Computed values

compound & symmetry & case & method & remark & result \\
\hline
a-SiO₂ slab with 4.1 surface OH per nm² & - & tricarbonyl(trimethylenemethane)ruthenium adsorbed on a full inhibitor layer of trimethoxy(propyl)silane (bound by Si(nPr)(OMe)3 + H* → SiC5H13O2* + CH4O; 2.8 per nm²), 1.45 nm² supercell, gas pressure 10 Pa & transition-state theory on optB88-vdW//r2SCAN+rVV10 & not checked against measurements; one patch of a glass that a learned potential made; the slab has a lower form; with estimated vibrations & log10(equilibrium coverage) of the molecularly adsorbed species at 250 °C, as a fraction of sites and with reactions neglected -8.5 \\
gas-phase electron-impact dissociative ionization AsOBr + e⁻ → Br⁺ + AsO + 2e⁻ & - & - & PBE0-D3(BJ)//ωB97X-D3(BJ) & not checked against measurements & minimum energy thermochemically required for the reaction at 0 K 14.69 eV \\
Ir(111)-(2×2) with 0.25 ML of O in fcc sites & - & reacted SiHMe3 (split into C3H9Si (on O) and H (on O)), coverage 0.98 × 10¹⁴ cm⁻² & r2SCAN on r2SCAN+rVV10 geometries & other products may be lower & electron work function (EWF) with adsorbate 4.53 eV \\
Pca2_1 HfO₂ (001) slab in vacuum (6 cation layers) & - & polar axis c, 1×2 cell, with 2 × (OH⁻ added on the positive face and H⁺ added on the negative face), doped with 1 Al for Hf and 1 interstitial H per 52 Å² cell, dopants in the outermost cation layer at the polarization's positive face & r2SCAN on r2SCAN+rVV10 geometries & not checked against measurements & Al dopant formation energy with α-Al2O3 and H₂O as sources and monoclinic HfO₂ as sink -0.944 eV per Al \\
Si & - & Nᵢ, 1 × 10²⁰ cm⁻³ neutral defects, each with 1 unpaired spin & PBEsol (partly with r2SCAN force constants) + T-matrix and Boltzmann transport & the same calculation in r2SCAN missed its lab check; leaves out scattering by the defect's spin or reorientation; from a small supercell, whose images affect the defect strongly & lattice thermal conductivity at room temperature with defect scattering from force-constant changes only (defect mass neglected) 76.8 W/m·K \\
a free-standing (110) film of 4 cation layers cut from non-polar orthorhombic (Pbcn) ZrO2 & - & indexed on a 5.0 × 5.6 × 5.2 Å cell, with 2 H2O taken up on each face per 39 Å² cell & PBEsol on r2SCAN+rVV10 geometries & the same calculation in r2SCAN+rVV10 missed its lab check; the Pbcn crystal isn't quite a minimum; it may have no barrier to the lower form; only metastable & γ_surf (mean of both faces, relative to the crystal and free H2O at 0 K) -0.04 J/m2; [E(slab + n H₂O) − E(bare slab) − n E(H₂O)]/n -1.669 eV \\
Ni(iPr-amd)2 adsorbed on Al/Ni-terminated NiAl(110) precovered with 2.4 CH3 per nm² & - & 1.64 nm² cell, iPr-amd: N,N'-diisopropylacetamidinate & r2SCAN+rVV10//rev-vdW-DF2 & the same calculation in rev-vdW-DF2 missed its lab check on clean surfaces; it binds differently on the clean surface & adsorption energy relative to that on the clean surface (positive = destabilized) 0.76 eV \\
zinc-blende GaAs & F-43m & Au on Ga's site & HSE & - & full width at half maximum of the emission band at room temperature for hole capture at charge -2 0.20 eV \\
otherwise H-covered In0.25Ga0.75N(0001) & - & reaction CH3* + H* → CH4(g) (recombinative desorption) at two neighbouring top atoms (Ga-CH3 and Ga-H), H on three top atoms in four, 1.11 nm² cell & HSE06-D3(BJ)//r2SCAN+rVV10 & r2SCAN+rVV10 missed its lab check on barriers; one random arrangement of the alloy & activation energy E_a 2.56 eV; activation energy of the reverse reaction starting from the adsorbed products 0.68 eV \\
reaction Al(CH3CH(CH2)CH3)(CH2CHCH2)* → Al(CH3CH(CH2)CH3)* + CH2CHCH2* on Al/Co-terminated CoAl(110) & - & - & RPBE//rev-vdW-DF2 & this method puts whole depositions too far uphill & reaction energy with each species adsorbed separately -0.30 eV \\
gas-phase dissociative electron attachment e⁻ + IrCp(CNMe) → IrCp + CNMe⁻ (as loosely held pieces) & - & CNMe: methyl isocyanide & ωB97M-V//ωB97X-D3(BJ) & not checked against measurements; a ground state's spin is unsure & minimum energy thermochemically required for the reaction at 0 K 3.01 eV \\
gas-phase reaction GaMe3(PMe3) → GaMe3 + PMe3 & - & - & a collision-limit estimate on ωB97M(2)//PBE0-D3(BJ) & not checked against measurements & log10 of the upper-bound first-order rate constant (s⁻¹) in the high-pressure limit at 200 °C 10.0; log10 of the upper-bound first-order rate constant (s⁻¹) in the high-pressure limit at 300 °C 11.4; log10 of the upper-bound first-order rate constant (s⁻¹) in the high-pressure limit at 400 °C 12.3 \\